Computed values

crystal  symmetry  functional  volume [Å³ per atom]
Cu2MgS2Se2Si  C2  HSE  20.5
AsNi2  Cmc2_1  r²SCAN  12.2